Task: estimate the HSE06 result for Nb$_6$TaTi (Amm2).
Answer: volume 18 Å³ per atom